Ca2AuZn4Si3 in P-4m2, tetragonal, neutral Au interstitial, 30-atom supercell, referenced to the pure elements | vdW-DF3-opt1 (remark: doubtful: it includes the strain energy of another functional's geometry) | formation enthalpy 1.01 eV
Pt2NiCu9 in P-3m1, trigonal | DFT-PBEsol | electronic DOS in a window of about ±0.4 eV centered on the Fermi energy 0.601 states/eV per atom | Hill-averaged shear modulus GH 60.70 GPa | Young's modulus (Voigt–Reuss–Hill average) 164.8 GPa | elastic stiffness constant C11 300.9 GPa | elastic stiffness constant C12 149.7 GPa | elastic stiffness constant C13 131.2 GPa
Li2MgTiO4 in I-4m2, (100) surface, 10.1 Å film | HSEsol | calculated energy gap 3.52 eV
YBiC3N6 in R3c, rhombohedral | MACE-MPA-0 (machine-learned potential) | transverse sound velocity vt of the polycrystalline aggregate 2.361 km/s | Debye temperature from elastic wave velocities 309.6 K
W3Cr2N5 in P-6m2, hexagonal, neutral N vacancy (next to 6 W), 40-atom supercell, referenced to the pure elements | rMS-RPBEl (remark: doubtful: it includes the strain energy of another functional's geometry) | formation enthalpy -0.57 eV
SnGeSTe in Pm | HISS | calculated minimum vertical band gap 1.224 eV | hole effective mass (harmonic mean over directions) 0.248 mₑ
InGa4AlSb6 in Cm, monoclinic | DFT-PBEsol | bulk modulus B 51 GPa
CaYIr, (110)-oriented slab, ≈7 Å thick, Ca → La substitution at the outermost Ca sites | N12-SX (remark: doubtful: this k-mesh is coarse for a metal) | workfunction 2.91 eV
Zr2PtPdGa2 in P-6m2, hexagonal | MACE-MPA-0 (machine-learned potential) | enthalpy of formation -0.85 eV/atom
RbMgSbBr6 in P312, trigonal, (11-20) surface, d_slab = 14.1 Å | SOGGA | conduction band minimum below the vacuum level 3.74 eV
MnTi3C2As2 in P3m1, trigonal, neutral Mn-on-As antisite defect (next to 6 Ti), cell size N_atoms = 32 | DFT (r2SCAN) | mean radial displacement of the defect's first coordination shell (positive outward) 0.074 Å | greatest distance moved by any host atom 0.085 Å
Rh2AgZn3 in Cmmm, orthorhombic, neutral Ag-on-Zn antisite defect (14-fold site), cell size N_atoms = 24 | DFT-PBEsol | electronic DOS in a window of about ±0.4 eV centered on the Fermi energy 0.260 states/eV per atom
BeCdHgTe3 in Cm | WC | conduction-band effective mass 0.07 mₑ
BaGaAl in P4/nmm, tetragonal | rSCAN (remark: doubtful: it includes the strain energy of another functional's geometry) | enthalpy of formation -0.46 eV/atom
La2PtAl in R3m, (11-20) surface, 9.1 Å film | DFT-PBEsol | surface energy γ 1.17 J/m²
Sc2RuBi in P4/mmm, (110) surface, 6.9 Å film | DFT-PBEsol (remark: doubtful) | electronic DOS in a window of about ±0.2 eV centered on the Fermi energy 0.756 states/eV per atom